First-principles data

MgTiRhPt [P-42m] by PET-OMAD-S (machine-learned potential) -> elastic stiffness c11 144.3 GPa, elastic stiffness c12 202.2 GPa, elastic stiffness c13 130.5 GPa, elastic stiffness c33 212.1 GPa, elastic stiffness c44 75.76 GPa, highest zone-center phonon frequency of the computed cell 353.4 1/cm
C$_2$N$_4$Si [Pn$\bar{3}$m] by HSE06 -> elastic stiffness c11 113.1 GPa, elastic stiffness c12 114.1 GPa, elastic stiffness c44 -1.00 GPa